With rev-vdW-DF2//r2SCAN+rVV10, we obtain for the reaction O-H* + Ru(EtCp)(dmpd) → O-Ru(EtCp)* + Hdmpd (Ru(EtCp)(dmpd) = (2,4-dimethylpentadienyl)(ethylcyclopentadienyl)ruthenium) at a full inhibitor layer of acetic acid (bound by AcOH + OH* → C2H3O2* + H2O; 0.7 per nm²) on SiOCH, modeled as methylated amorphous SiO2 with 2.8 Si-CH3 and 1.4 OH per nm² (1.45 nm² periodic slab model) (remark: not checked against measurements; one patch of a glass that a learned potential made; the slab may have a lower form; the top may be a constrained point on the way into the layer) a transition-state energy relative to the separated reactants of 1.01 eV, an E_TS − E_IS, with the adsorbed state as initial state (IS) of 1.63 eV and a shift of the transition-state energy by the inhibitor, inhibited less uninhibited surface, each at its best site of 0.52 eV.

With r2SCAN+rVV10, we obtain for the reaction AlMe3 → AlMe2* + Me* (AlMe3 = trimethylaluminium) at a full inhibitor layer of bis(dimethylamino)dimethylsilane (bound by SiMe2(NMe2)2 → SiC6H17N2* + ½ H2; 1.9 per nm²) on bare Ru(0001) (1.57 nm² cell) (remark: not checked against measurements; from a constrained structure, not a true saddle; the inhibitors move aside, over an unknown barrier; the top may be a constrained point on the way into the layer) a transition-state energy relative to the separated reactants of -0.27 eV.